Calculated properties

Formula & Space group & Case & observed & Method & Remark & Result \\
\hline
manganese telluride (MnTe) & P6$_3$/mmc, no. 194 & biaxially strained by -1.2% in the (0001) plane & unstrained MnTe (NiAs type, P63/mmc): ordered moment = 5 μB (for Mn) & WC & - & DOS within ~0.2 eV of E$_F$ 1.156 states/eV per atom; average electron speed at the Fermi level 2.385 10⁵ m/s; electron spin polarization in an energy window around E$_F$ -39.71 %; largest local magnetic moment (spin contribution) 1.759 μB \\
NbTiSr$_2$O$_6$ & P4/mmm, no. 123 & biaxially strained by -0.8% in the (110) plane & - & DFT-PBEsol & - & DOS within ~0.2 eV of E$_F$ 0.205 states/eV per atom; total energy per atom referenced to zero strain 2.230 meV per atom; average in-plane normal stress (+ tensile, − compressive) -3.348 GPa \\
CrNbTiN$_3$ & P3m1, no. 156 & constrained to the TiNbMoN$_3$ lattice & - & DFT-PBEsol & - & DOS within ~0.2 eV of E$_F$ 0.404 states/eV per atom; electron spin polarization in an energy window around E$_F$ -6.23 %; largest local magnetic moment (spin contribution) 2.417 μB \\
CoSc$_6$Te$_2$ & P-62m, no. 189 & - & - & DFT (LDA) & - & DOS within ~0.2 eV of E$_F$ 1.208 states/eV per atom \\
Mg5In & P-62m & +1.5% uniaxial strain along [0001] & - & LDA (VWN) & - & DOS within ~0.2 eV of E$_F$ 0.464 states/eV per atom \\
Sn$_2$GeSi & P3m1, no. 156 & +3% axial strain along [0001] at fixed cross-section & - & DFT-PBEsol & - & DOS within ~0.2 eV of E$_F$ 0.270 states/eV per atom \\
NiFe$_7$ & C2/m, no. 12 & biaxially strained by +2% in the (001) plane & - & DFT-PBE & - & DOS within ~0.2 eV of E$_F$ 0.908 states/eV per atom; electron spin polarization in an energy window around E$_F$ 3.29 %; largest local magnetic moment (spin contribution) 2.344 μB \\
BiNbCaNaO$_6$ & F-43m, no. 216 & - & - & DFT (LDA) & - & DOS within ~0.2 eV of E$_F$ 0.173 states/eV per atom \\
HfTi$_2$PbO$_6$ & P4/mmm, no. 123 & - & - & DFT-PBE & - & DOS within ~0.2 eV of E$_F$ 0.682 states/eV per atom; largest local magnetic moment (spin contribution) 0.001 μB \\
MoTiN$_2$ & P3m1, no. 156 & - & - & AM05 & - & DOS within ~0.2 eV of E$_F$ 0.548 states/eV per atom; largest local magnetic moment (spin contribution) 0.002 μB \\
CrH2 & Fm-3m & on the lattice of VH2 & - & DFT-PBE & doubtful & DOS within ~0.2 eV of E$_F$ 0.638 states/eV per atom; average electron speed at the Fermi level 2.868 10⁵ m/s; largest local magnetic moment (spin contribution) 1.139 μB; elastic stiffness coefficient c$_{11}$ -118.9 GPa; elastic stiffness coefficient c$_{12}$ -242.2 GPa; elastic stiffness coefficient c$_{44}$ 72.30 GPa \\
Nb$_2$SnSrO$_6$ & P4/mmm, no. 123 & - & - & RPBE & - & DOS within ~0.2 eV of E$_F$ 0.303 states/eV per atom \\
CrHfN$_2$ & P-6m2, no. 187 & - & - & DFT-PBEsol & - & DOS within ~0.2 eV of E$_F$ 0.520 states/eV per atom; average electron speed at the Fermi level 2.693 10⁵ m/s; electron spin polarization in an energy window around E$_F$ 31.04 %; largest local magnetic moment (spin contribution) 1.637 μB \\
NiMnCo & P3m1, no. 156 & - & - & DFT-PBEsol & doubtful & DOS within ~0.2 eV of E$_F$ 1.697 states/eV per atom; average electron speed at the Fermi level 2.500 10⁵ m/s; free-carrier plasma energy averaged over all directions 5.997 eV; basal-plane Drude plasma energy ħω_p 6.500 eV; intraband plasma energy for polarisation parallel to the c axis 4.836 eV; ρ × λ (directional average) 4.193 10⁻¹⁶ Ω m² \\
CoIr2NiSi4 & Pm & -1.5% biaxial strain in the (001) plane & - & DFT-PBE & - & DOS within ~0.2 eV of E$_F$ 0.301 states/eV per atom; total energy per atom referenced to zero strain 6.665 meV per atom; average in-plane normal stress (+ tensile, − compressive) -5.134 GPa \\
copper indium oxide (CuInO$_2$) & P3m1, no. 156 & uniaxially strained by +1% along [0001] & - & PBE+D3(BJ) & - & DOS within ~0.2 eV of E$_F$ 0.446 states/eV per atom; average electron speed at the Fermi level 1.834 10⁵ m/s; total energy per atom referenced to zero strain 0.337 meV per atom; σ (uniaxial, tension positive) 0.714 GPa \\